DFT results

Formula, Case, Theory, Remark, Result
amorphous oxide of In and Ga in the atomic ratio 1:5, "O atom (bonded to 3 Ga at 1.84 to 1.95 Å) (the lower in coupling of 2 such), pristine structure from quench run 7", LAK on r2SCAN geometries, such values missed their lab check; a learned potential made the glass, quadrupole coupling C_Q of ¹⁷O 4.85 MHz
amorphous In-Zn oxide (In:Zn = 1:2), "O atom (of a hydroxyl; neighbours Zn at 2.05 Å (which has 4 O), In at 2.14 Å (5 O); H at 0.965 Å; 0.97 Å from the defect) at interstitial H (charge -1; as a hydroxyl; nearest metals Zn at 2.7 Å, In at 2.7 Å, Zn at 2.8 Å, Zn at 3.1 Å and Zn at 3.1 Å)", LAK on r2SCAN geometries, "such values missed their lab check; a learned potential made the glass; it may ionize in a larger cell; metals trap two of the electrons, and in HSE06 such forms are almost never as stable as charge +1; includes a lasting rearrangement of the glass", quadrupole coupling C_Q of ¹⁷O -7.18 MHz; field-gradient asymmetry η 0.75
amorphous oxide of In and Zn in the atomic ratio 1:5, "O atom (bonded to 4 Zn; 2.86 Å from the defect) at an O vacancy holding one H (charge +1; as H on metal; the missing O was bonded to 2 In and 2 Zn; nearest metals Zn at 2.0 Å, In at 2.2 Å, Zn at 2.3 Å, In at 2.4 Å and In at 2.8 Å)", r2SCAN, "such values missed their lab check; a learned potential made the glass; the sign means little, as η is near 1", quadrupole coupling C_Q of ¹⁷O -2.26 MHz; field-gradient asymmetry η 0.94
amorphous In-Ga-Zn oxide (In:Ga:Zn = 1:4:1), "O atom (bonded to 3 Ga at 1.80 to 2.18 Å), defect-free, quenched sample 7", LAK on r2SCAN geometries, such values missed their lab check; a learned potential made the glass, quadrupole coupling C_Q of ¹⁷O 5.02 MHz
amorphous oxide of Ga and Zn in the atomic ratio 2:1, "O atom (bonded to 2 Ga and 1 Zn at 1.82 to 1.96 Å), pristine structure from quench run 3", r2SCAN with semicore states, such values missed their lab check; a learned potential made the glass, quadrupole coupling C_Q of ¹⁷O 5.90 MHz
amorphous oxide of In and Ga in the atomic ratio 1:2, "O atom (bonded to 1 In and 2 Ga at 1.88 to 2.11 Å), pristine structure from quench run 5", LAK on r2SCAN geometries, such values missed their lab check; a learned potential made the glass, quadrupole coupling C_Q of ¹⁷O 4.22 MHz
amorphous oxide of Ga and Zn in the atomic ratio 1:5, "O atom (bonded to 1 Ga and 2 Zn; 3.77 Å from the defect) at interstitial H (charge -1; as a hydroxyl; nearest metals Zn at 2.2 Å, Zn at 2.4 Å, Zn at 2.4 Å, Zn at 2.4 Å and Zn at 2.8 Å)", HSE06 on r2SCAN geometries, "such values missed their lab check; a learned potential made the glass; it may ionize in a larger cell; metals trap two of the electrons, and in HSE06 such forms are almost never as stable as charge +1; includes a lasting rearrangement of the glass", quadrupole coupling C_Q of ¹⁷O 5.66 MHz
amorphous oxide of In and Zn in the atomic ratio 5:1, "O atom (bonded to 3 In; 3.01 Å from the defect) at an O vacancy holding one H (charge -1; as H on metal; the missing O was bonded to 3 In; nearest metals In at 1.7 Å, In at 1.9 Å, In at 2.3 Å, Zn at 3.0 Å and In at 3.8 Å)", HSE06 on r2SCAN geometries, "such values missed their lab check; a learned potential made the glass; it may ionize in a larger cell; metals trap two of the electrons, and in HSE06 such forms are almost never as stable as charge +1", quadrupole coupling C_Q of ¹⁷O 4.42 MHz
amorphous oxide of In and Ga in the atomic ratio 2:1, "O atom (bonded to 2 In and 1 Ga; 3.58 Å from the defect) at an O vacancy (charge 0; the missing O was bonded to 3 In and 1 Ga; nearest metals In at 2.0 Å, In at 2.1 Å, In at 2.1 Å, Ga at 2.3 Å and Ga at 4.0 Å)", LAK on r2SCAN geometries, such values missed their lab check; a learned potential made the glass; it may ionize in a larger cell, quadrupole coupling C_Q of ¹⁷O 4.42 MHz
amorphous In-Zn oxide (In:Zn = 1:3), "O atom (bonded to 1 In and 3 Zn; 3.35 Å from the defect) at interstitial H (charge +1; as a hydroxyl; nearest metals Zn at 2.4 Å, Zn at 2.5 Å, Zn at 2.7 Å, In at 2.8 Å and Zn at 3.0 Å)", r2SCAN, such values missed their lab check; a learned potential made the glass, quadrupole coupling C_Q of ¹⁷O -1.36 MHz; field-gradient asymmetry η 0.86
amorphous In-Ga-Zn oxide (In:Ga:Zn = 1:3:6), "O atom (bonded to 1 In, 1 Ga and 1 Zn at 1.85 to 2.11 Å), defect-free, quenched sample 8", r2SCAN with semicore states, such values missed their lab check; a learned potential made the glass, quadrupole coupling C_Q of ¹⁷O 3.27 MHz
amorphous Ga-Zn oxide (Ga:Zn = 1:2), "O atom (bonded to 3 Zn; 3.05 Å from the defect) at an O vacancy holding two H (charge +2; as one H on metal and a hydroxyl; the missing O was bonded to 1 Ga and 3 Zn; nearest metals Zn at 1.7 Å, Zn at 2.0 Å, Zn at 2.9 Å, Ga at 3.0 Å and Zn at 3.1 Å)", r2SCAN, "such values missed their lab check; a learned potential made the glass; includes a lasting rearrangement of the glass; the sign means little, as η is near 1", quadrupole coupling C_Q of ¹⁷O -4.06 MHz; field-gradient asymmetry η 1
amorphous oxide of Ga and Zn in the atomic ratio 5:1, "O atom (bonded to 3 Ga at 1.87 to 1.90 Å), pristine structure from quench run 4", r2SCAN with semicore states, such values missed their lab check; a learned potential made the glass, quadrupole coupling C_Q of ¹⁷O 6.27 MHz
amorphous oxide of In and Ga in the atomic ratio 1:1, "O atom (bonded to 3 In at 2.06 to 2.12 Å), pristine structure from quench run 5", r2SCAN with semicore states, such values missed their lab check; a learned potential made the glass, quadrupole coupling C_Q of ¹⁷O 5.49 MHz
amorphous In-Ga-Zn-O (In:Ga:Zn = 3:2:1), "O atom (bonded to 2 In and 1 Ga at 1.84 to 2.13 Å), pristine structure from quench run 3", r2SCAN with semicore states, such values missed their lab check; a learned potential made the glass, quadrupole coupling C_Q of ¹⁷O 5.20 MHz
In2O3 in the amorphous phase, "O atom (bonded to 3 In; 2.69 Å from the defect) at interstitial H (charge -1; as a hydroxyl; nearest metals In at 2.6 Å, In at 2.7 Å, In at 2.9 Å, In at 3.2 Å and In at 3.2 Å)", LAK on r2SCAN geometries, "such values missed their lab check; a learned potential made the glass; metals trap two of the electrons, and in HSE06 such forms are almost never as stable as charge +1; includes a lasting rearrangement of the glass", quadrupole coupling C_Q of ¹⁷O 3.55 MHz
amorphous In-Ga-Zn oxide (In:Ga:Zn = 1:2:1), "O atom (bonded to 2 Ga and 2 Zn; 3.75 Å from the defect) at interstitial H (charge +1; as a hydroxyl; nearest metals Zn at 2.4 Å, Ga at 2.5 Å, In at 2.7 Å, Zn at 2.8 Å and Zn at 2.9 Å)", LAK on r2SCAN geometries, such values missed their lab check; a learned potential made the glass, quadrupole coupling C_Q of ¹⁷O 3.12 MHz
amorphous In-Ga-Zn-O (In:Ga:Zn = 2:3:1), "O atom (bonded to 1 In and 2 Ga; 3.41 Å from the defect) at interstitial H (charge +1; as a hydroxyl; nearest metals Ga at 2.6 Å, In at 2.7 Å, In at 2.7 Å, Zn at 3.2 Å and Ga at 3.2 Å)", HSE06 on r2SCAN geometries, such values missed their lab check; a learned potential made the glass; includes a lasting rearrangement of the glass, quadrupole coupling C_Q of ¹⁷O 4.96 MHz
amorphous oxide of Ga and Zn in the atomic ratio 1:1, "O atom (bonded to 2 Ga and 2 Zn; 3.10 Å from the defect) at an O vacancy (charge +2; the missing O was bonded to 1 Ga and 2 Zn; nearest metals Zn at 1.9 Å, Ga at 2.4 Å, Zn at 2.4 Å, Ga at 2.7 Å and Zn at 2.8 Å)", r2SCAN, such values missed their lab check; a learned potential made the glass, quadrupole coupling C_Q of ¹⁷O -2.26 MHz; field-gradient asymmetry η 0.84
amorphous In-Ga-Zn-O (In:Ga:Zn = 2:1:3), "O atom (bonded to 3 In and 1 Zn; 3.26 Å from the defect) at an O vacancy holding one H (charge +1; as H on metal; the missing O was bonded to 2 In and 1 Ga; nearest metals In at 2.1 Å, In at 2.3 Å, Ga at 2.7 Å, Zn at 3.0 Å and Ga at 3.2 Å)", r2SCAN, such values missed their lab check; a learned potential made the glass; includes a lasting rearrangement of the glass, quadrupole coupling C_Q of ¹⁷O -3.27 MHz; field-gradient asymmetry η 0.28
InGaZnO4 in the amorphous phase, "O atom (bonded to 1 In, 1 Ga and 1 Zn; 2.69 Å from the defect) at interstitial H (charge -1; as H on metal; nearest metals In at 1.8 Å, In at 2.2 Å, Zn at 2.4 Å, Ga at 3.1 Å and Ga at 3.3 Å)", LAK on r2SCAN geometries, such values missed their lab check; a learned potential made the glass; usually not the lowest form at this charge; includes a lasting rearrangement of the glass, quadrupole coupling C_Q of ¹⁷O 5.56 MHz
amorphous In-Ga-Zn-O (In:Ga:Zn = 1:3:2), "O atom (bonded to 1 Ga and 2 Zn at 1.85 to 1.91 Å), pristine structure from quench run 6", LAK on r2SCAN geometries, such values missed their lab check; a learned potential made the glass, quadrupole coupling C_Q of ¹⁷O -3.36 MHz
amorphous In-Ga-Zn-O (In:Ga:Zn = 2:1:1), "O atom (bonded to 3 In; 3.19 Å from the defect) at interstitial H (charge +1; as a hydroxyl; nearest metals In at 2.5 Å, In at 2.5 Å, Ga at 2.5 Å, Ga at 2.5 Å and In at 2.9 Å)", HSE06 on r2SCAN geometries, such values missed their lab check; a learned potential made the glass, quadrupole coupling C_Q of ¹⁷O 5.86 MHz
amorphous In-Ga-Zn-O (In:Ga:Zn = 10:1:1), "O atom (bonded to 3 In and 1 Zn at 1.91 to 2.50 Å), pristine structure from quench run 7", r2SCAN with semicore states, such values missed their lab check; a learned potential made the glass, quadrupole coupling C_Q of ¹⁷O 2.00 MHz
amorphous In-Ga-Zn-O (In:Ga:Zn = 5:1:6), "O atom (bonded to 1 In and 3 Zn at 2.01 to 2.21 Å), pristine structure from quench run 7", LAK on r2SCAN geometries, such values missed their lab check; a learned potential made the glass, quadrupole coupling C_Q of ¹⁷O -1.79 MHz
Ga2O3 in the amorphous phase, "O atom (bonded to 3 Ga at 1.81 to 2.15 Å), pristine structure from quench run 6", LAK on r2SCAN geometries, such values missed their lab check; a learned potential made the glass, quadrupole coupling C_Q of ¹⁷O 3.38 MHz
amorphous In-Ga-Zn-O (In:Ga:Zn = 4:1:1), "O atom (bonded to 4 In; 3.75 Å from the defect) at interstitial H (charge +1; as a hydroxyl; nearest metals Ga at 2.6 Å, In at 2.6 Å, In at 2.8 Å, In at 3.0 Å and In at 3.3 Å)", LAK on r2SCAN geometries, such values missed their lab check; a learned potential made the glass; the structure isn't a minimum in HSE06; includes a lasting rearrangement of the glass, quadrupole coupling C_Q of ¹⁷O -2.99 MHz
amorphous oxide of In and Zn in the atomic ratio 1:1, "O atom (bonded to 3 Zn; to 1 In and 3 Zn without the defect; 2.26 Å from the defect) at an O vacancy (charge +2; the missing O was bonded to 1 In and 2 Zn; nearest metals Zn at 2.0 Å, In at 2.1 Å, Zn at 2.4 Å, Zn at 3.4 Å and Zn at 3.4 Å)", LAK on r2SCAN geometries, such values missed their lab check; a learned potential made the glass; includes a lasting rearrangement of the glass, quadrupole coupling C_Q of ¹⁷O 2.82 MHz